Calculated properties

ωB97M-V//r2SCAN+rVV10 gives the reaction OH* + AcOH → OAc* + H2O (AcOH = acetic acid) on amorphous SiO₂ with 4.1×10¹⁴ OH/cm² (1.45 nm² surface unit cell) (remark: not checked against measurements; one patch of a glass that a learned potential made; the slab has a lower form) a reaction energy (from the separated reactants to the adsorbed products) of -0.50 eV, a reaction energy (from the separated reactants to the separated products) of -0.02 eV, a reaction energy (from the separated reactants to the separated products, with the surface annealed) of -0.16 eV and a desorption energy of the gaseous product of 0.48 eV.
DFT-PBEsol gives SrTiO₃ in the perovskite structure with 1 H_i and 1 Ti-site Y per 8 f.u. (lowest-energy configuration found, zero stress, space group P1, pseudocubic axes with a ≤ b ≤ c) (remark: not checked against measurements; omits the quantum motion that keeps real SrTiO3 non-polar; includes local shifts around the defects) a mean polar displacement of Ti along a of 0.067 Å, a mean polar displacement of Ti along b of 0.042 Å and a mean polar displacement of Ti along c of 0.147 Å.
DFT-PBEsol predicts that La₄MgIr [F4̄3m] (geometry optimized at the r²SCAN level) has a mean Fermi velocity of 1.69 ×10⁵ m/s.
CCSD(T)//PBE0-D3(BJ) gives the gas-phase reaction Al(NMe2)3 + H2S → Al(NMe2)2(SH) + HNMe2 (remark: not checked against measurements; the reactants first form a complex; the barrier from the reactants' complex may be much higher) an activation enthalpy at 298 K (one step, from separated reactants) of -6.1 kJ/mol.
scalar-relativistic LDA predicts that a neutral Co atom interacting with a neutral La atom in vacuum (lowest potential curve found, separated-atom asymptote set to zero) (remark: not checked against measurements) has an interaction energy (0.3 Å apart) of 9180.0 eV, an interaction energy (0.35 Å apart) of 6147.4 eV, an interaction energy (0.4 Å apart) of 4298.6 eV, an interaction energy (0.45 Å apart) of 3024.9 eV, an interaction energy (0.5 Å apart) of 2149.6 eV and an interaction energy (0.6 Å apart) of 1162.5 eV.
ωB97X-D3(BJ) gives gaseous SbHMe (name: hydrido(methyl)antimony) a zero-point energy of 1.145 eV, a lowest harmonic wavenumber of 162 cm-1 and a highest harmonic wavenumber of 3175 cm-1.
detailed balance with unit sticking on rev-vdW-DF2 predicts that cyclic C(CH₂CH₃)CH₂CH₂CHCHCH adsorbed on the Ru(101̄5) surface (remark: this method missed its lab check on binding energies) has a log10 of the desorption rate constant in s⁻¹ (200 °C) of -15.2, a log10 of the desorption rate constant in s⁻¹ (300 °C) of -9.3 and a log10 of the desorption rate constant in s⁻¹ (400 °C) of -5.2.
DFT-PBEsol predicts that ruthenium at the coincidence-lattice interface between the (110) face of Mo and the (001) face of TiN (A = 0.84 nm² per solute, coincidence lattice of 12:10 surface meshes, azimuthal rotation 26.2°, TiN strained by -1.9% and -4.1%) (remark: the same calculation in r2SCAN missed its lab check; an idealized interface, with no sites tried inside the TiN; the fracture surfaces are metastable) has a Rice-Wang change in the work of separation per solute atom (negative if embrittling) (solute on the Mo fracture surface) of -0.23 eV.
transition-state theory on rev-vdW-DF2//r2SCAN+rVV10 predicts that the reaction [CH3O]* + Ru(tmm)(CO)3 → [CH3O]Ru(tmm)(CO)2* + CO (Ru(tmm)(CO)3 = tricarbonyl(trimethylenemethane)ruthenium) at a full inhibitor layer of trimethoxy(propyl)silane (bound by Si(nPr)(OMe)3 → SiC5H13O2* + CH3O*; 1.3 per nm²) on bare C54-TiSi2(001) (1.57 nm² cell, gas at 10 Pa) (remark: not checked against measurements; a higher saddle may lie on the way; a spectator ligand has slipped on or left its metal; an unconfirmed saddle; the slab has a lower form; with estimated vibrations) has a log10 of the rate constant of the reaction from the adsorbed state in s⁻¹ (250 °C) of 2.1.
B3LYP-D4/C-PCM with no outer waters gives [Sc(C₅H₇O₂)(H₂O)₅]²⁺ in aqueous solution (capped trigonal prismatic, singlet, ligand bound by 2 carbonyl O; ligand, in any protonation state: acetylacetonate) a O-H bond length of the most positive H of 0.971 Å, a zero-point energy of 615.5 kJ/mol and a coordination number of Sc of 7.
a collision-limit estimate on r2SCAN-D4//PBE0-D3(BJ) gives the gas-phase reaction PMe2Br → PMe2 + Br (remark: not checked against measurements) a log10 of an upper bound on the high-pressure rate constant in s⁻¹ (200 °C) of -15.0, a log10 of an upper bound on the high-pressure rate constant in s⁻¹ (300 °C) of -9.5 and a log10 of an upper bound on the high-pressure rate constant in s⁻¹ (400 °C) of -5.7.
r2SCAN+rVV10 predicts that the reaction O-H* + Ti(OiPr)4 → O-Ti(OiPr)3* + iPrOH (first ligand exchange) on hydroxylated anatase TiO2(001), with 4.7 terminal OH per nm² (1.28 nm² cell) has a Bader charge of the reacting H atom at the transition state of 0.65 e and a Bader charge of the reacting Ti atom at the transition state of 2.29 e.